Calculated properties

formula	space group	functional	V/N [Å³ per atom]
Ba₂AuTlO₄	No. 123	MACE-MPA-0 (machine-learned potential)	20